Simulation summary

Zr4AsTe5 (#166); r2SCAN; net magnetization: 0.00 μB/atom
TlHgSe (P21/c); r2SCAN; net magnetization: 0.00 μB/atom
RbO6 (#15); r2SCAN; net magnetization: 0.00 μB/atom
Hg3Tl2Te4 (#15); r2SCAN+rVV10; net magnetization: 0.00 μB/atom
ZnLa2O4 (#62); HSEsol; net magnetization: 0.00 μB/atom
AlGaSb2 (#160); r2SCAN+rVV10; net magnetization: 0.00 μB/atom
Sc2GeTe4 (#166); r2SCAN+rVV10; net magnetization: 0.00 μB/atom
ThB4O8 (C2/c); HSE06; net magnetization: 0.00 μB/atom
Sb2Se2S (#166); vdW-DF3-opt2; net magnetization: 0.00 μB/atom
Nb8In7KF48 (#148); r2SCAN; net magnetization: 0.00 μB/atom
Cu2Zr4N (#227); r2SCAN (remark: the magnetic order is undecided); net magnetization: 0.15 μB/atom
BaAlSiH (P3m1); r2SCAN; net magnetization: 0.00 μB/atom
Zr35Ti36RhAl36 (R-3m); r2SCAN (remark: the magnetic order is undecided); net magnetization: 0.01 μB/atom
Ni3BaSi2 (#194); r2SCAN; net magnetization: 0.00 μB/atom
Sr2VO4 (P-1); r2SCAN+U; net magnetization: 0.00 μB/atom
In8RuLa2 (#123); r2SCAN+rVV10; net magnetization: 0.00 μB/atom
InAu3Ag3 (#176); r2SCAN; net magnetization: 0.00 μB/atom
InSb2Te (#123); r2SCAN+rVV10; net magnetization: 0.00 μB/atom
IrSn2 (Fm-3m); r2SCAN; net magnetization: 0.00 μB/atom
PdAg3F6 (#14); r2SCAN; net magnetization: 0.10 μB/atom
Cu7FeSn4Se4S8 (P1); r2SCAN; net magnetization: 0.00 μB/atom
Zr2ScN3 (#71); PBEsol; net magnetization: 0.00 μB/atom
GaPt5Sc2 (#55); r2SCAN; net magnetization: 0.00 μB/atom
CaAgF3 (R3c); r2SCAN; net magnetization: 0.00 μB/atom
BeHg4Se5 (#82); r2SCANh; net magnetization: 0.00 μB/atom
NbTa2S6 (#162); r2SCAN+D4; net magnetization: 0.00 μB/atom
InZr4Ge7 (#25); r2SCAN; net magnetization: 0.00 μB/atom
Ca8Ti7GeO24 (I4/m); HSE06; net magnetization: 0.00 μB/atom
BaI2·2H2O (C2/c); HSE06; net magnetization: 0.00 μB/atom
Ir5Co (#65); r2SCAN; net magnetization: 0.00 μB/atom
Zn2CdMgO4 (#121); r2SCAN; net magnetization: 0.00 μB/atom
CrTe5 (P-1); r2SCAN+rVV10; net magnetization: 0.00 μB/atom